formula & case & functional & remark & result \\
\hline
Ni at the (20$\bar{2}$1)[1$\bar{2}$10] symmetric tilt grain boundary of hcp Ru & one solute atom per 0.72 nm² & RPBE & the same calculation in r2SCAN missed its lab check & minimum segregation energy over all sites, relative to a substitutional site in bulk Ru (negative if bound) -0.37 eV \\
nickel segregated at the Ru(0001)∥O-terminated α-quartz SiO$_2$(0001) coincidence interface & substituting on the most compressed Ru site, one solute atom per 0.82 nm², matched at 13:4 surface cells, rotated by 13.9°, SiO2 strained by -0.9% and -0.9% & r2SCAN & not checked against measurements; an idealized interface, with no sites tried inside the SiO2 & segregation energy ΔE$_{seg}$ from a bulk Ru substitutional site (negative if bound) -0.38 eV \\
Sn at the Ru/TiN coincidence phase boundary, (0001) plane of Ru against the Ti-terminated (111) plane of TiN & one solute atom per 1.01 nm², matched at 16:13 surface cells, rotated by 13.9°, TiN strained by 0.3% and 0.3% & r2SCAN & not checked against measurements; an idealized interface, with no sites tried inside the TiN & minimum segregation energy over all sites, relative to a substitutional site in bulk Ru (negative if bound) -0.77 eV \\
aluminum at the coincidence-lattice interface between Ru(0001) and the N-terminated (0001) face of WC-type TaN & one solute atom per 1.01 nm², matched at 16:13 surface cells, rotated by 13.9°, TaN strained by 2.2% and 2.2% & r2SCAN & not checked against measurements; an idealized interface, with no sites tried inside the TaN & minimum segregation energy over all sites, relative to a substitutional site in bulk Ru (negative if bound) -0.96 eV \\
Cl at the coincidence interface of Ru(0001) with N-terminated wurtzite AlN(000-1) & one solute atom per 0.76 nm², matched at 4:3 surface cells, rotated by 30°, AlN strained by 0.5% and 0.5% & RPBE & not checked against measurements; an idealized interface, with no sites tried inside the AlN & minimum segregation energy over all sites, relative to a substitutional site in bulk Ru (negative if bound) -2.00 eV \\
Al at the coincidence interface of Ru(0001) with two sheets of graphene & substituting for Ru 3.3 Å from the interface plane, one solute atom per 0.82 nm², matched at 13:16 surface cells, rotated by 13.9°, graphene strained by -1% and -1% & r2SCAN+rVV10 & not checked against measurements; an idealized interface, with no sites tried inside the graphene & segregation energy ΔE$_{seg}$ from a bulk Ru substitutional site (negative if bound) -0.07 eV \\